HSE06 gives Mg2Zn4S5Te [P3] a bulk modulus of 63 GPa.
rigid-ion Morse (force field) gives Mg6ZnO7 [I4/mmm, No. 139] a bulk modulus of 171 GPa.
PBEsol gives Y3CuPd2In3 [P-6] a bulk modulus of 94 GPa.
LDA predicts that MgRhPdZn [F-43m] has a bulk modulus of 165 GPa.
PET-OMAD-S (machine-learned potential) gives CsCdP [P-6m2] a bulk modulus of 25 GPa.
PET-OMAD-S (machine-learned potential) gives Zr2Ti2PbSb [I4mm] a bulk modulus of 109 GPa.
MACE-MPA-0 (machine-learned potential) gives Pb2Mn2S3Te [Pm] (remark: not the ground state) a bulk modulus of 35 GPa.
EAM (force field) gives CoAl3 [Cmcm, No. 63] a bulk modulus of 96 GPa.
MACE-MPA-0 (machine-learned potential) gives Ba3La2Y2O9 [R3, No. 146] a bulk modulus of 92 GPa.
MACE-MPA-0 (machine-learned potential) predicts that BaMn2PbGe [Cmcm, No. 63] (remark: not the ground state) has a bulk modulus of 43 GPa.
r2SCAN gives Mg3CdSe4 [P-43m] a bulk modulus of 51 GPa.
PBEsol gives Cs2ZnGeTe4 [I-42m, No. 121] a bulk modulus of 18 GPa.